Calculated properties

Crystal	Case	Functional	Remark	Relative energy ΔE of the reactant complex (free gas + empty glass = 0) [eV]
amorphous phase of GeS2	reaction Ge-S + HCl → Ge-Cl + H-S of one molecule with one Ge-S bond, one representative site, d(Ge–S) = 2.27 Å, ∠Ge–S–Ge = 82°, attacked Ge bound to 4 S, leaving S to 2 Ge	r2SCAN+rVV10	not checked against measurements; a learned potential made the glass	-0.36